Simulation summary

the study of adsorption in HSE06+D4 (starting from r²SCAN's structures) gives the (10$\bar{1}$0) surface of Zr$_5$Al$_3$N [P6$_3$/mcm, #193] an adsorption energy ΔE_H calculated with HSE06+D4 of -0.89 eV.

the study of adsorption in HSE06+D4 (starting from r²SCAN's structures) predicts that the (10$\bar{1}$0) surface of wurtzite GaAs [P6$_3$mc, #186] has an adsorption energy ΔE_H calculated with HSE06+D4 of 0.58 eV.

the study of adsorption in HSE06+D4 (starting from r²SCAN's structures) predicts that the (001) surface of SrZrO$_3$ [Pnma, #62] has an adsorption energy ΔE_H calculated with HSE06+D4 of 0.82 eV.

the study of adsorption in HSE06+D4 (starting from r²SCAN's structures) predicts that the (001) surface of BaCrN$_2$ [P4/nmm, #129] has an adsorption energy ΔE_H calculated with HSE06+D4 of 0.14 eV, an adsorption energy ΔE_Cl calculated with HSE06+D4 of -2.45 eV and a HSE06-D4 adsorption energy of H relative to that of Cl of 2.60 eV.

the study of adsorption in HSE06+D4 (starting from r²SCAN's structures) predicts that the (110) surface of La2Rh3Bi2 [I213] has an adsorption energy ΔE_H calculated with HSE06+D4 of -0.68 eV, an adsorption energy E$_{ads}$ of CO calculated using HSE06 with the D4 dispersion correction of -2.38 eV and a difference in adsorption energies (H minus CO) at the HSE06-D4 level of 1.71 eV.

the study of adsorption in HSE06+D4 (starting from r²SCAN's structures) gives the (010) surface of MoAl$_2$ [Cmcm, #63] an adsorption energy ΔE_H calculated with HSE06+D4 of -0.34 eV, an adsorption energy ΔE_S calculated with HSE06+D4 of -1.96 eV and a HSE06-D4 adsorption energy of H relative to that of S of 1.62 eV.

the study of adsorption in HSE06+D4 (starting from r²SCAN's structures) gives the (101) surface of CaCu [P2$_1$/m, #11] an adsorption energy ΔE_H calculated with HSE06+D4 of -0.54 eV.

the study of adsorption in HSE06+D4 (starting from r²SCAN's structures) predicts that the (110) surface of Heusler Ni2TiGa [Fm-3m] has an adsorption energy ΔE_H calculated with HSE06+D4 of -1.06 eV, an adsorption energy ΔE_N calculated with HSE06+D4 of -2.17 eV and a HSE06-D4 adsorption energy of H relative to that of N of 1.11 eV.